{"formula": "the reaction CoCp(CO)2* + H* → Co(CO)2* + CpH* on Si-terminated CoSi2(111) precovered with 8.1 H per nm²", "case": "1.49 nm² cell", "xc": "optB88-vdW//rev-vdW-DF2", "remark": "the same calculation in rev-vdW-DF2 missed its lab check on clean surfaces' barriers; the layer has a lower arrangement that the search missed; the saddle has no imaginary mode on a rigid slab; a lower path, on which other bonds change too, may exist; the barrier may be too low, as DFT didn't follow the whole path; a lower path may have been missed; DFT didn't follow the whole path", "activation barrier from the separately adsorbed reactants [eV]": 2.14}
{"formula": "fluorinated monoclinic HfO₂(1̄11) surface (18.3 F/nm²)", "case": "surface O atom (bonded to 2 Hf; 3.5 Å below the adsorbate-free surface's top heavy atom) beside intact adsorbed Si(OEt)4, surface coverage 0.76 nm⁻²", "xc": "r2SCAN on r2SCAN+rVV10 geometries", "remark": "the surface is metastable, as it has a lower form; a bond of the surface opens", "Bader charge of O (ground state) [e]": -1.20, "Bader charge of O (with the core hole, counting its charge) [e]": -0.73}